{"formula": "gaseous TeO", "case": "name: tellurium monoxide", "xc": "ωB97M-V//ωB97X-D3(BJ)", "Te 5p share of the orbital emptied by vertical ionization [%]": 71, "O 2p share of the orbital emptied by vertical ionization [%]": 27, "root-mean-square radius of the orbital emptied by vertical ionization [Å]": 1.6}
{"formula": "gaseous Te(SiMe3)F", "case": "name: fluoro(trimethylsilyl)tellurium", "xc": "ωB97M-V//ωB97X-D3(BJ)", "Te 5p share of the orbital emptied by vertical ionization [%]": 88, "F 2p share of the orbital emptied by vertical ionization [%]": 6, "root-mean-square radius of the orbital emptied by vertical ionization [Å]": 1.7}